| crystal | space group | system | functional | remark | result |
|---|---|---|---|---|---|
| 4H-SiC | - | O-C pair (O$_\text{i}$–C$_\text{i}$), 4H polytype, charge -2, C1 symmetry | PBEsol at r²SCAN's lattice | - | carbon–oxygen bond distance in the defect center 1.416 Å |
| clean NiSi(010) slab (Miller indices referred to the Pnma cell with b shortest) | - | C atom (bonded to O and Co, and to Ni of the surface; one of 2 alike) of intact adsorbed dicobalt hexacarbonyl tert-butylacetylene, coverage 0.44 per nm² | r²SCAN+rVV10 | the thin slab distorts; the surface is metastable, as it has a lower form; partly dissociated, with a bond stretched by over 18%; a bond of the surface opens | r(C-O) 1.18 Å; r(C-Co) 1.83 Å; carbon–nickel bond distance to the surface 1.98 Å; z coordinate relative to the highest non-hydrogen atom of the slab without adsorbate 1.9 Å |
| silanol-terminated SiO$_2$ (α-cristobalite, (101) face) with 4.9 single ≡Si–OH sites per nm² | - | C atom (in a molecule with no bond to the surface; bonded to O and 2 C; one of 4 alike) of intact adsorbed Ni(acac)2, coverage 0.61 per nm² | r²SCAN+rVV10 | - | r(C-O) 1.28 Å; smallest bond length d(C–C) 1.39 Å; longest C–C bond 1.49 Å; z coordinate relative to the highest non-hydrogen atom of the slab without adsorbate 2.0 Å |
| monoclinic ZrO$_2$ | P2$_1$/c | Mg-C pair (Mg$_\text{Zr}$–C$_\text{O}$), charge 0, at a 3-fold site of O, C1 symmetry | HSE06 at r²SCAN's lattice | - | carbon–oxygen bond distance in the defect center 1.309 Å |